Computed values

GGA-PBE gives CuNi$_2$Co in R3m, no. 160 (ε_[11-20] = -2.4%, uniaxial) a mean lateral strain ε$_{lat}$ of 0.686 %.
GGA-PBEsol gives PtFe$_6$Mn in P4/mmm, no. 123 (ε_[110] = +0.5%, uniaxial) a mean lateral strain ε$_{lat}$ of -0.175 %.
GGA-PBE predicts that CuGaInO$_4$ in R3m, no. 160 (ε_[11-20] = -1.5%, uniaxial) has a mean lateral strain ε$_{lat}$ of 0.575 %.
rev-vdW-DF2 predicts that Sn3Si3C4Ge2 in P3m1 (+0.5% uniaxial strain along [1-100]) has a mean lateral strain ε$_{lat}$ of -0.133 %.
r²SCAN gives SnGeSi$_{14}$ in P-42m, no. 111 (ε_[001] = +4.5%, uniaxial) a mean lateral strain ε$_{lat}$ of -1.113 %.
PBE+D3(BJ) predicts that AlBNP in P-6m2, no. 187 (ε_[11-20] = +3%, uniaxial) has a mean lateral strain ε$_{lat}$ of -0.635 %.
GGA-PBEsol predicts that BiBaO$_2$Br in I4mm, no. 107 (ε_[110] = +1%, uniaxial) has a mean lateral strain ε$_{lat}$ of -0.235 %.
PBE+D3(BJ) gives Ga$_2$TeSe in P-6m2, no. 187 (ε_[1-100] = -0.8%, uniaxial) a mean lateral strain ε$_{lat}$ of 0.184 %.